Simulation summary

crystal, space group, functional, remark, Hf3ZrO8–Ti3ZrO8 mixing energy (P-42m endmembers as reference) [meV atom⁻¹]
Hf2TiZrO8, P-42m, HSE06, doubtful: it includes the strain energy of another functional's geometry, -34.52